First-principles data

low-density non-crystalline InGaZnO4 (mass density 5.24 g/cm³), O atom (bonded to 1 In and 3 Zn; 3.22 Å from the defect) at interstitial H (charge +1; as a hydroxyl; nearest metals In at 2.6 Å, In at 2.7 Å, In at 2.7 Å, Zn at 2.7 Å and Zn at 3.6 Å) by HSE06 on r2SCAN geometries (remark: such values missed their lab check; a learned potential made the glass; the sign means little, as η is near 1) -> oxygen-17 quadrupolar coupling C_Q 1.37 MHz